Task: estimate the r²SCAN+rVV10 result for polar orthorhombic (Pca21) HfO2 with Al on 6.25% of the cation sites and Nb on 6.25% of the cation sites (stress-free, one quasi-random Hf28Al2Nb2O64 cell).
Answer: density 9.931 g/cm³ and effective polar phonon frequency 306 cm-1

Task: estimate the ωB97M-V without VV10//ωB97X-D3(BJ) result for gaseous c-C5F10 (name: decafluorocyclopentane).
Answer: dipole moment 0.06 D and mean static electronic polarizability 9.78 Å³

Q: What does HISS give for substitutional N at the O site in a-InGaZnO with In:Ga:Zn = 1:2:1 (O site, d(O–Ga) = 1.95, 1.98 Å, d(O–Zn) = 2.03 Å and d(O–In) = 2.16 Å in the defect-free cell) (remark: a learned potential made the glass; not checked against measurements, and a related check on crystals missed; one site in one model)?
A: The transition level below conduction band (+1/-1) is 1.44 eV and the transition level above valence band (+1/-1) is 2.33 eV.

Q: What does r²SCAN with half a core hole give for an O atom (neighbours Ga at 1.86 Å (which has 4 O), Zn at 2.01 Å (4 O), In at 2.11 Å (6 O)) in amorphous In-Ga-Zn-O (In:Ga:Zn = 2:2:1) (quenched structure 2, no defects, broadening of 1 eV, energy axis shifted so the ZnO peak matches experiment) (remark: such values missed their lab check; a learned potential made the glass)?
A: The onset of the O K-edge absorption (where the cross-section reaches 0.25 Mb) is 531.34 eV, the centroid of the O K-edge absorption (over 528 to 548 eV) is 538.37 eV, the peak energy of the O K-edge absorption (1st of 2 peaks) is 535.8 eV and the peak energy of the O K-edge absorption (2nd of 2 peaks) is 539.0 eV.